| Crystal | Space group | Method | Reflectance difference between polarizations at 633 nm [points] | Average interband ε2 from 800 to 2500 nm | Mean absorption cross section per unit volume of a small sphere in water at wavelengths from 700 to 1350 nm [μm² per μm³] | Mean absorption cross section per unit volume of a small sphere in water at wavelengths from 400 to 700 nm [μm² per μm³] |
|---|---|---|---|---|---|---|
| Ba2NbO4 | I4/mmm | r2SCAN meta-GGA | 10 | 3.1 | 23.9 | 2.8 |